First-principles data

- ordered Cd0.5Zn0.5S, (110) surface slab, film thickness ca. 10 Å, Miller–Bravais indices {21-30} in the hexagonal parent, Te substitution at the outermost S positions: PBEsol ionisation energy 5.50 eV
- Hf2Pt2InSb (I-42d), (110) surface, 4.5 Å film: HSEsol ionisation energy 4.21 eV